crystal; space group; system; method; remark; result
Al adatom on Ir(110); -; -; transition-state theory on PBEsol; "the same calculation in r2SCAN+rVV10 missed its lab check on barriers; the prefactor is assumed, and may be tenfold off"; "single-path rate of place exchange between adatom and surface atom at 25 °C 5.7e-06 s⁻¹; single-path rate of place exchange between adatom and surface atom at 100 °C 0.021 s⁻¹; single-path rate of place exchange between adatom and surface atom at 250 °C 230 s⁻¹; single-path rate of place exchange between adatom and surface atom at 400 °C 41000 s⁻¹"
Si_3≡C• defect near the interface of SiO2 on the polar faces of 4H-SiC; -; 0.8 Å into the 4H-SiC from interface 2, the C face, (000-1), of 4H-SiC against SiO2, total charge 0, reaction: C-H + NH3 → C-NH2 + H2; RPBE; "one path at one site in one model; not checked against measurements"; "forward reaction barrier 4.68 eV; reverse energy barrier 3.06 eV; energy change of the reaction (products minus reactants) 1.62 eV"
nitrogen-containing SiO2 on the (001) surface of silicon; -; "Si atom (bonded to 1 H at 1.52 Å, 1 O at 1.65 Å and 2 Si at 2.33 to 2.34 Å; bonded to the added H; 1.3 Å into the Si from the interface) at a regular Si-Si bond with added H and OH (charge 0; 1.0 Å into the Si from the interface) in a stack"; PBEsol ΔSCF on HSE06 geometries; "atoms' shifts narrowly missed their lab check; one small model of the interface; the frozen core made Si's shifts 12% too large in test molecules"; "Si 2p CLS vs. the average BE inside defect-free Si 1.05 eV; Si 2p initial-state shift with respect to the average binding energy in the interior of the silicon without the defect 0.62 eV; final-state component of the Si 2p CLS (vs. defect-free Si interior average) 0.43 eV"
elementary step SiH3CH3* → SiH2CH3* + H* on CoSi(100) (Co/Si termination, CO precoverage 3.4 nm⁻²); -; slab area 1.17 × 10⁻¹⁴ cm² per cell; rev-vdW-DF2; -; "TS Si···H distance (bond cleavage) 2.53 Å; modulus of the imaginary harmonic frequency of the transition structure on a rigid slab 332 1/cm; Bader charge on the adsorbate in the transition state (net) -0.16 e; zero-point vibrational energy correction to the forward reaction barrier -0.07 eV"
α-In2Se3-type monolayer Al2SSe2 (Se-Al-S-Al-Se, bottom to top); -; polarization flipped uniformly, lattice held fixed, start state fourfold metal lower and sixfold metal upper, s = path length covering all atoms; r2SCAN+rVV10; not checked against measurements; "energy change from the starting configuration at s = 0.29 Å 10.7 meV per 5-atom cell; energy change from the starting configuration at s = 0.57 Å 37.8 meV per 5-atom cell; energy change from the starting configuration at s = 0.86 Å 78.8 meV per 5-atom cell; energy change from the starting configuration at s = 1.15 Å 128.5 meV per 5-atom cell; energy change from the starting configuration at s = 1.44 Å 176.7 meV per 5-atom cell; energy change from the starting configuration at s = 1.69 Å 206.3 meV per 5-atom cell"
wurtzite AlN; P63mc; Li on Al's site next to Ti on Al's site, charge 0, spin 1/2, about Cs symmetry, nucleus: Ti with 4 N at 1.84 to 1.93 Å, part of the defect, 4.97 Å from the atom with the most spin; HSE06 hybrid DFT; not checked against measurements; "CQ(⁴⁷Ti) -12.8 MHz; η 0.11"
shorted metal-ferroelectric-metal structure of Pca2_1 ZrO2(111) with Ru(0001) as top and bottom electrodes; -; 6 cation planes thick, hcp Ru strained to fit the film, abrupt single-domain model, polarization counted from cubic fluorite, with 1/2 H added for each outermost cation at its top interface; PBEsol on r2SCAN+rVV10 geometries; not checked against measurements; "change in mean electron barrier of both interfaces on polarization reversal (Pup − P_down) -0.09 eV; net energy change on reversing the polarization from down to up -0.17 J/m2"
α-quartz SiO2; P3221; Ga on Si's site next to interstitial Na, charge +1, spin 1/2, about C1 symmetry, nucleus: O with 1 Si at 1.60 Å and 1 Ga at 1.78 Å, 2.73 Å from the atom with the most spin; DD-PBE0 on HSE06 geometries; HSE06, which gave the structure, may spread the hole too far; "¹⁷O isotropic hyperfine coupling constant -6.90 MHz; anisotropic part b of the ¹⁷O hyperfine interaction (A∥ = a_iso + 2b) -8.09 MHz; ¹⁷O quadrupole coupling constant -5.29 MHz; spin-up minus spin-down electron count in the atom's Voronoi cell 0.041 electrons"
gas-phase protonolysis AlH(CH3)2 + HN(CH3)2 → AlH(N(CH3)2)(CH3) + CH4; -; -; ωB97M-V//ωB97X-D3(BJ); -; "ratio of the Eckart tunneling-corrected to the uncorrected rate constant for the highest TS at 100 °C 2.8; ratio of the Eckart tunneling-corrected to the uncorrected rate constant for the highest TS at 200 °C 2; ratio of the Eckart tunneling-corrected to the uncorrected rate constant for the highest TS at 300 °C 1.6; ratio of the Eckart tunneling-corrected to the uncorrected rate constant for the highest TS at 400 °C 1.4"
iridium dioxide (IrO2); P4_2/mnm; bound I–vacancy pair, with the vacancy on the O site,, I adjacent to 4 Ir and 6 O; r2SCAN meta-GGA; "not checked against measurements; the small cell strains the interstitial, raising its energy"; "interstitial I–vacancy binding energy without zero-point correction (positive = attractive) 4.74 eV; binding energy Eb between the vacancy and the I interstitial (zero-point vibrations included, positive if binding is favourable) 4.74 eV"
sphalerite zinc(II) selenide; -; vacancy on the Se sublattice paired with a vacancy on the Se sublattice (V_Se–V_Se), net charge +2 e; r2SCAN meta-GGA; such values missed their lab check, which had only other elements; "Zn 2p initial-state CLS (binding-energy scale, perfect-crystal reference) of one atom at a distance of 4.6 Å from the defect centre 0.52 eV; Se 3d initial-state CLS (binding-energy scale, perfect-crystal reference) of one atom at a distance of 4.7 Å from the defect centre 0.71 eV; Se 3d initial-state CLS (binding-energy scale, perfect-crystal reference) of one atom at a distance of 4.8 Å from the defect centre 0.58 eV; Zn 2p initial-state CLS (binding-energy scale, perfect-crystal reference) of one atom at a distance of 4.9 Å from the defect centre 1.06 eV; Se 3d initial-state CLS (binding-energy scale, perfect-crystal reference) of one atom at a distance of 5.2 Å from the defect centre 0.43 eV; Se 3d initial-state CLS (binding-energy scale, perfect-crystal reference) of one atom at a distance of 5.9 Å from the defect centre 0.73 eV"
amorphous 3:2:1 indium-gallium-zinc oxide; -; "O atom (neighbours Ga at 1.88 Å (which has 4 O), Zn at 2.01 Å (4 O), In at 2.38 Å (6 O), In at 2.51 Å (6 O); 3.45 Å from the defect) at an O vacancy holding one H (charge 0; as H on metal; the missing O was bonded to 4 In; nearest metals In at 2.1 Å, In at 2.1 Å, In at 2.1 Å, In at 2.6 Å and In at 2.9 Å)"; LAK on r2SCAN geometries; "a learned potential made the glass; it may ionize in a larger cell; this form is never the stable one in HSE06"; "atomic s spin population ρs in the PAW sphere 0.010 electrons; p contribution to the atom's net spin in its projector augmented-wave (PAW) sphere 0.088 electrons"
perovskite cell of 8 BaZrO3 units with co-substitution of 1 Zr by Ga and 1 O by F; -; most stable of the configurations tested, unstressed, P4 space group; r2SCAN+rVV10; not checked against measurements; "O contribution to the valence band maximum 0.99; CBM Zr fraction 0.89; CBM Ba fraction 0.06; CBM O fraction 0.05"
amorphous W36Si14N50 with one W atom replaced by Hf; -; averaged over sites; PBEsol on r2SCAN geometries; "not checked against measurements; a learned potential made the glass"; substitution energy relative to bulk Hf and bulk W -2.05 eV
non-crystalline Ta3N5; -; reaction Ta-N + H2S → Ta-SH + H-N of one molecule with one Ta-N bond, for a single typical 2.09 Å bond, target Ta 5-fold coordinated by N, leaving N 4-fold by Ta at 97°, 99° and 148° to the bond; PBE0-D3(BJ) on r2SCAN+rVV10 geometries; a learned potential made the glass; "calculated zone-center band gap of the bare supercell before adding the molecule 3.05 eV; calculated Eg(Γ) of the cell in the reactant complex 3.01 eV"
bixbyite-structure In2O3(111) surface hydroxylated with 3.4 bridge-bonded OH per nm²; -; "reaction O-H* + O-In(NMe2)2* → (O)2In(NMe2)* + HNMe2 (later ligand exchange; following O-H* + In(NMe2)3 → O-In(NMe2)2* + HNMe2; the grafted In is bonded to two O of the surface), slab model with a 1.78 nm² lateral cell"; HSE06-D3(BJ)//r2SCAN+rVV10; r2SCAN+rVV10 missed its lab check on barriers; "ΔE‡ 0.12 eV; reverse activation energy from the adsorbed products 0.06 eV"